Q: What does HSE06 give for C₂MnO₆Zn [R3̄, No. 148]?
A: The magnitude of the largest Mn magnetic moment within atomic spheres is 4.32 μ_B.

Task: estimate the r2SCAN result for Fe₂GaInRh₂Ti₂ [P4̄m2, No. 115].
Answer: unsigned quadrupole coupling constant (QCC) of In 20.1 MHz, maximum indium nuclear quadrupole resonance (NQR) frequency 3.36 MHz, electric field gradient V_zz at Ga 0.14 ×10²¹ V/m², Ga-site field-gradient asymmetry parameter 0.00, unsigned quadrupole coupling constant (QCC) of Ga 0.581 MHz and maximum gallium nuclear quadrupole resonance (NQR) frequency 0.290 MHz

Task: estimate the r2SCAN result for CsP2SeO8 [C2/m].
Answer: atomic volume 15.1 Å³ per atom

Task: estimate the r2SCAN+rVV10 result for Bi₂CaSn [P4/mmm, No. 123].
Answer: DOS at E_F with SOC 0.39 per eV per atom

Q: What does r2SCAN+rVV10 give for CsLiAgCl3 [Cmcm]?
A: The atomic volume is 25.9 Å³ per atom.

Q: What does r2SCAN give for Hf₄IrPd [P4/mcc, No. 124]?
A: The reflectivity (450 nm) is 51 %, the reflectivity (550 nm) is 53 %, the reflectivity (633 nm) is 58 % and the reflectivity (650 nm) is 58 %.

Q: What does r2SCAN give for Au4ZnIn [Imma]?
A: The electric field gradient V_zz at Zn is 6.10 ×10²¹ V/m², the Zn-site field-gradient asymmetry parameter is 0.44, the unsigned quadrupole coupling constant (QCC) of Zn is 18.0 MHz, the maximum zinc nuclear quadrupole resonance (NQR) frequency is 5.21 MHz, the electric field gradient V_zz at In is 8.45 ×10²¹ V/m² and the In-site field-gradient asymmetry parameter is 0.34.

Q: What does r2SCAN give for Au₃CuLa₂Si₄ [P4̄m2, No. 115]?
A: The electric field gradient V_zz at La is 4.70 ×10²¹ V/m², the La-site field-gradient asymmetry parameter is 0.06, the unsigned quadrupole coupling constant (QCC) of La is 23.4 MHz, the maximum lanthanum nuclear quadrupole resonance (NQR) frequency is 5.02 MHz, the electric field gradient V_zz at Cu is -2.49 ×10²¹ V/m² and the Cu-site field-gradient asymmetry parameter is 0.00.